Crystal & Space group & Case & Theory & Remark & Result \\
\hline
Mo4S3Te5 & Cm, No. 8 & -2.25% [100] uniaxial strain & rev-vdW-DF2 & - & E(ε) − E(0) 1.936 meV per atom; applied uniaxial stress (σ > 0 for tension) -1.221 GPa \\
zircon-type hafnium(IV) silicate & - & applied [100]–[001] shear of +3.38% & r²SCAN & - & E(ε) − E(0) 4.470 meV per atom; τ_shear 3.925 GPa \\
barium monosulfide (BaS) & P63/mmc, No. 194 & +2.4% [1-100] uniaxial strain & GGA-PBE & - & E(ε) − E(0) 2.920 meV per atom; applied uniaxial stress (σ > 0 for tension) 1.208 GPa \\
Ag5Ti2F13 & C2/m, No. 12 & +1.5% equibiaxial strain in (001) & GGA-PBE & - & E(ε) − E(0) 1.296 meV per atom; mean biaxial stress (tension positive) 0.941 GPa \\
YSc2In2N5 & Imm2, No. 44 & +0.8% equibiaxial strain in (001) & PET-MAD-S 1.6 (machine-learned potential) & - & E(ε) − E(0) 1.978 meV per atom; mean biaxial stress (tension positive) 3.107 GPa \\
KNa2Cl3 & Immm, No. 71 & +3% [100] uniaxial strain & AM05 & - & E(ε) − E(0) 2.020 meV per atom; applied uniaxial stress (σ > 0 for tension) 0.813 GPa \\
AuAlSe2 & Pmn21, No. 31 & +1.2% [100] uniaxial strain & PET-OMat-S+D3(BJ) (machine-learned potential) & - & E(ε) − E(0) 0.737 meV per atom; applied uniaxial stress (σ > 0 for tension) 0.862 GPa \\
InGaAlP3 & Imm2, No. 44 & +2% equibiaxial strain in (001) & GFN1-xTB (tight binding) & - & E(ε) − E(0) 5.173 meV per atom; mean biaxial stress (tension positive) 1.752 GPa \\
cubic aluminum monophosphide & - & -1.6% equibiaxial strain in (001) & GFN1-xTB (tight binding) & - & E(ε) − E(0) 3.648 meV per atom; mean biaxial stress (tension positive) -1.739 GPa \\
cubic perovskite potassium trifluoronickelate & - & +0.8% equibiaxial strain in (001) & GGA-PBEsol & doubtful & E(ε) − E(0) 0.588 meV per atom; mean biaxial stress (tension positive) 1.361 GPa \\
GeSi7C8 & P3m1 & -1% uniaxial strain along [0001] & PET-OMAD-S+D3(BJ) (machine-learned potential) & - & E(ε) − E(0) 1.666 meV per atom; applied uniaxial stress (σ > 0 for tension) -5.204 GPa \\
Co3PtNi4Si4 & Pm, No. 6 & applied [010]–[100] shear of +3.6% & SevenNet-0 (machine-learned potential) & - & E(ε) − E(0) 2.994 meV per atom; τ_shear 2.343 GPa \\
In2GaP3 & Imm2, No. 44 & -1.6% [001] uniaxial strain & PET-OMat-S (machine-learned potential) & - & E(ε) − E(0) 1.238 meV per atom; applied uniaxial stress (σ > 0 for tension) -0.985 GPa \\
ZrV4N5 & Immm, No. 71 & uniaxially strained by +2.4% along [100], zero transverse strain & MACE-MPA-0 (machine-learned potential) & - & E(ε) − E(0) 4.961 meV per atom; applied uniaxial stress (σ > 0 for tension) 6.828 GPa \\
Au2Cu & P-3m1 & +1.5% biaxial strain in the (0001) plane & EAM (force field) & - & E(ε) − E(0) 4.677 meV per atom; mean biaxial stress (tension positive) 3.147 GPa \\
TaNb3P4 & C2 & +2.25% uniaxial strain along [100] & GGA-PBEsol & - & E(ε) − E(0) 9.413 meV per atom; applied uniaxial stress (σ > 0 for tension) 8.693 GPa \\
β-plumbic oxide & P42/mnm, No. 136 & -1% [001] uniaxial strain & SevenNet-l3i5 (machine-learned potential) & - & E(ε) − E(0) 0.673 meV per atom; applied uniaxial stress (σ > 0 for tension) -1.475 GPa \\
BiSb3Se2Te4 & - & freestanding sheet, +1% in-plane biaxial strain & GGA-PBE & - & E(ε) − E(0) 1.393 meV per atom; avg. in-plane σ2D (tension > 0) 0.728 N/m \\
chalcopyrite CGSe & I-42d, No. 122 & +1% [110] uniaxial strain & GGA-PBEsol & - & E(ε) − E(0) 0.531 meV per atom; applied uniaxial stress (σ > 0 for tension) 0.832 GPa \\
SrMgS2 & R-3m, No. 166 & +1% [11-20] uniaxial strain & LAK & - & E(ε) − E(0) 0.476 meV per atom; applied uniaxial stress (σ > 0 for tension) 0.749 GPa \\
MnZnOS & P3m1, No. 156 & -2.25% [0001] uniaxial strain & SevenNet-l3i5 (machine-learned potential) & - & E(ε) − E(0) 1.717 meV per atom; applied uniaxial stress (σ > 0 for tension) -1.422 GPa \\
HfZrO4 & P-4m2 & +0.8% uniaxial strain along [110] & PET-OMat-S+D3(BJ) (machine-learned potential) & - & E(ε) − E(0) 0.930 meV per atom; applied uniaxial stress (σ > 0 for tension) 3.366 GPa \\
AlSb & Cmcm & +3% uniaxial strain along [010], other dimensions held & GGA-PBEsol & doubtful & E(ε) − E(0) 4.095 meV per atom \\
SnGe2SiO8 & Immm, No. 71 & uniaxially strained by +4.5% along [001], zero transverse strain & rigid-ion Morse (force field) & - & E(ε) − E(0) 22.59 meV per atom; applied uniaxial stress (σ > 0 for tension) 15.21 GPa \\
titanium(IV) selenide (TiSe2) & - & freestanding sheet, +1% in-plane biaxial strain & GFN1-xTB (tight binding) & - & E(ε) − E(0) 0.768 meV per atom; avg. in-plane σ2D (tension > 0) 0.392 N/m \\
Cd4Hg2SSe5 & P3m1, No. 156 & +1% [0001] uniaxial strain & Stillinger-Weber (force field) & - & E(ε) − E(0) 0.707 meV per atom; applied uniaxial stress (σ > 0 for tension) 0.819 GPa \\
Sc4AlN5 & R-3m, No. 166 & biaxially strained by +2.4% in the (0001) plane, cell otherwise fixed & PET-OMAD-S (machine-learned potential) & - & E(ε) − E(0) 18.54 meV per atom; mean biaxial stress (tension positive) 11.21 GPa \\
MoSeTe & R3m, No. 160 & applied [1-100]–[0001] shear of +3% & SevenNet-0+D3(BJ) (machine-learned potential) & - & E(ε) − E(0) 0.704 meV per atom; τ_shear 0.359 GPa \\
VMnB4 & Pmmm & +2.4% biaxial strain in the (100) plane, other dimensions held & MACE-MPA-0 (machine-learned potential) & - & E(ε) − E(0) 14.60 meV per atom; mean biaxial stress (tension positive) 11.95 GPa \\
WMoSe4 & P-6m2, No. 187 & +1% equibiaxial strain in (0001) & SevenNet-l3i5+D3(BJ) (machine-learned potential) & - & E(ε) − E(0) 2.594 meV per atom; mean biaxial stress (tension positive) 2.042 GPa \\
Ba2ZrTiO6 & Pmm2, No. 25 & -0.5% equibiaxial strain in (010) & MACE-MPA-0 (machine-learned potential) & - & E(ε) − E(0) 0.553 meV per atom; mean biaxial stress (tension positive) -1.233 GPa \\
InGaN2 & Cm, No. 8 & uniaxially strained by -1.5% along [010], zero transverse strain & GGA-PBEsol & - & E(ε) − E(0) 2.552 meV per atom; applied uniaxial stress (σ > 0 for tension) -3.963 GPa \\